First-principles data

Within ωB97M-V//ωB97X-D3(BJ), the initial complex formed between Ni(CO)3 and CH3OH in the gas phase before the oxidative-addition step that yields NiH(CH3O)(CO)3 (singlet state) (remark: not checked against measurements) is found to have an enthalpy at 298 K relative to the separated reactants of -24.3 kJ/mol.
Within optB88-vdW//rev-vdW-DF2, the Al(CH3)3/Mo(110) adsorption system (remark: the same calculation in rev-vdW-DF2 missed its lab check on binding energies; some starts fell apart, so it may be short-lived) is found to have a harmonic free energy of adsorption at 10 Pa (200 °C) of -0.33 eV, a harmonic free energy of adsorption at 10 Pa (300 °C) of -0.03 eV and a harmonic free energy of adsorption at 10 Pa (400 °C) of 0.27 eV.